the gas-phase ion-pair formation e⁻ + GaBr2I → GaBrI⁺ + Br⁻ + e⁻ by PBE0-D3(BJ)//ωB97X-D3(BJ) (remark: not checked against measurements) → thermodynamic threshold (T = 0 K) 7.78 eV
gas-phase dissociative ionization e⁻ + AlMe(OSiH3) → AlMe⁺ + SiH3O + 2 e⁻ by PBE0-D3(BJ)//ωB97X-D3(BJ) (remark: not checked against measurements) → thermodynamic threshold (T = 0 K) 11.87 eV
the gas-phase dissociative ionization e⁻ + PhSH → C6H5S⁺ (SMILES [S]c1ccccc1) + H + 2 e⁻, parent molecule: benzenethiol by ωB97M-V//ωB97X-D3(BJ) (remark: not checked against measurements; a ground state's spin is unsure) → thermodynamic threshold (T = 0 K) 11.79 eV
gas-phase dissociative ionization e⁻ + Se(SiMe3) → Se + SiMe3⁺ + 2 e⁻ by r²SCAN-D4//ωB97X-D3(BJ) (remark: not checked against measurements) → thermodynamic threshold (T = 0 K) 9.73 eV
formation of the HCHO⁺/F⁻ ion pair in electron collisions with free CH2FO molecules, parent molecule: fluoromethoxy radical by CCSD(T)//ωB97X-D3(BJ) (remark: not checked against measurements) → thermodynamic threshold (T = 0 K) 9.25 eV
the gas-phase dissociative electron attachment e⁻ + Ga(NCO)2 → Ga(NCO) + NCO⁻ by PBE0-D3(BJ)//ωB97X-D3(BJ) (remark: not checked against measurements) → thermodynamic threshold (T = 0 K) -1.30 eV
the gas-phase dissociative electron attachment e⁻ + OsCp → Os + Cp⁻ by CCSD(T)//ωB97X-D3(BJ) (remark: not checked against measurements; some of this molecule's thresholds have a large triples correction; a structure keeps a stray imaginary mode) → thermodynamic threshold (T = 0 K) 1.60 eV
the gas-phase dissociative electron attachment e⁻ + SiFBrI → SiFI + Br⁻ by CCSD(T)//ωB97X-D3(BJ) (remark: not checked against measurements) → thermodynamic threshold (T = 0 K) -1.18 eV
ionizing collision of an electron with a free CoCl2(C2H4) molecule producing CoCl(C2H4) + Cl⁺ + 2e by ωB97M-V//ωB97X-D3(BJ) (remark: not checked against measurements) → thermodynamic threshold (T = 0 K) 16.01 eV
ionizing collision of an electron with a free RuBr3 molecule producing RuBr2 + Br⁺ + 2e by r²SCAN-D4//ωB97X-D3(BJ) (remark: not checked against measurements) → thermodynamic threshold (T = 0 K) 14.20 eV
gas-phase dissociative ionization e⁻ + Zn(NEtMe) → Zn⁺ + NEtMe + 2 e⁻ by PBE0-D3(BJ)//ωB97X-D3(BJ) (remark: not checked against measurements) → thermodynamic threshold (T = 0 K) 9.68 eV
the gas-phase dissociative electron attachment e⁻ + La(tBu)Cl2 → La(tBu)Cl⁻ (rearranged) + Cl by B2GP-PLYP-D3(BJ)//ωB97X-D3(BJ) (remark: not checked against measurements) → thermodynamic threshold (T = 0 K) 4.48 eV
the gas-phase ion-pair formation e⁻ + PMe2(SMe) → PMe2⁺ + SMe⁻ + e⁻ by ωB97M-V//ωB97X-D3(BJ) (remark: not checked against measurements) → thermodynamic threshold (T = 0 K) 8.84 eV
gas-phase dissociative electron attachment e⁻ + Hf(NEt2) → Hf + NEt2⁻ by ωB97M-V//ωB97X-D3(BJ) (remark: not checked against measurements; an atom's spin-orbit lowering may be too small) → thermodynamic threshold (T = 0 K) 3.16 eV
gas-phase ionizing electron–AsOBr3 collision yielding Br + AsOBr2⁺ + 2e with the ion in a rearranged structure by ωB97M-V//ωB97X-D3(BJ) (remark: not checked against measurements) → thermodynamic threshold (T = 0 K) 10.99 eV
ionizing collision of an electron with a free HfCl4(C2H4) molecule producing HfCl3(C2H4) + Cl⁺ + 2e by B2GP-PLYP-D3(BJ)//ωB97X-D3(BJ) (remark: not checked against measurements) → thermodynamic threshold (T = 0 K) 17.08 eV
gas-phase ion-pair formation e⁻ + PH2Ph → PH2⁻ + Ph⁺ + e⁻ by r²SCAN-D4//ωB97X-D3(BJ) (remark: not checked against measurements) → thermodynamic threshold (T = 0 K) 10.31 eV
capture of a free electron by vapor-phase InBr3(C2H4) with dissociation to InBr3⁻ + C2H4 by PBE0-D3(BJ)//ωB97X-D3(BJ) (remark: not checked against measurements) → thermodynamic threshold (T = 0 K) -1.92 eV
ionizing collision of an electron with a free MoHF3 molecule producing MoF3 + H⁺ + 2e by ωB97M-V//ωB97X-D3(BJ) (remark: not checked against measurements) → thermodynamic threshold (T = 0 K) 15.89 eV
cleavage of gaseous (InCl3)2 into the monomer anion InCl3⁻ and a neutral InCl3 monomer upon electron capture by r²SCAN-D4//ωB97X-D3(BJ) (remark: not checked against measurements) → thermodynamic threshold (T = 0 K) -1.21 eV
gas-phase ion-pair formation e⁻ + NiCl2(OMe2) → NiCl2⁻ + Me2O⁺ + e⁻ by ωB97M-V//ωB97X-D3(BJ) (remark: not checked against measurements) → thermodynamic threshold (T = 0 K) 7.68 eV
gas-phase dissociative ionization e⁻ + SiH3(iPr) → SiH3 + iPr⁺ + 2 e⁻ by B2GP-PLYP-D3(BJ)//ωB97X-D3(BJ) (remark: not checked against measurements) → thermodynamic threshold (T = 0 K) 10.69 eV
the gas-phase ion-pair formation e⁻ + GaH(NH2)2 → GaH(NH2)⁺ + NH2⁻ + e⁻ by CCSD(T)//ωB97X-D3(BJ) (remark: not checked against measurements) → thermodynamic threshold (T = 0 K) 10.03 eV
the gas-phase dissociative electron attachment e⁻ + SOF2 → SF2 + O⁻ by ωB97M-V//ωB97X-D3(BJ) (remark: not checked against measurements) → thermodynamic threshold (T = 0 K) 4.02 eV